With r2SCAN, we obtain for an O atom (bonded to 2 In and 1 Ga; 1.93 Å from the defect) at an O vacancy (charge 0; the missing O was bonded to 2 In and 1 Ga; nearest metals Ga at 1.2 Å, In at 1.8 Å, In at 2.6 Å, Ga at 3.3 Å and Zn at 3.6 Å) in low-density a-InGaZnO$_4$ model with ρ = 5.53 g·cm⁻³ (remark: not checked against measurements; a learned potential made the glass; with the core hole its sign may differ) an initial-state O 1s core-level binding energy shift relative to the O average in the defect-free film of 0.05 eV and an initial-state O 1s core-level shift (CLS) from the same atom's binding energy in the pristine structure of 0.07 eV. Calculations on an O atom (bonded to 1 In and 2 Ga; 3.67 Å from the defect) at an O vacancy (charge +2; the missing O was bonded to 2 In and 1 Ga; nearest metals In at 2.1 Å, Ga at 2.5 Å, In at 2.6 Å, In at 3.2 Å and In at 3.3 Å) in amorphous indium gallium oxide with an atomic In:Ga ratio of 1:1 with r2SCAN (remark: not checked against measurements; a learned potential made the glass; includes a lasting rearrangement of the glass; without the cell's charged background, about 0.2 eV higher per unit of positive charge; with the core hole its sign may differ) yield an initial-state O 1s core-level binding energy shift relative to the O average in the defect-free film of 0.36 eV and an initial-state O 1s core-level shift (CLS) from the same atom's binding energy in the pristine structure of -0.07 eV.